- La2NiAg [P4/mmm]: r2SCAN volume 25 Å³ per atom